Calculated properties

HfZrTi2S8 (P1)
functional: PW91
hole effective mass (harmonic mean over directions): 0.403 m0

Sc5Ga3O12 (R3)
functional: PBE
remark: doubtful
hole effective mass (harmonic mean over directions): 1.357 m0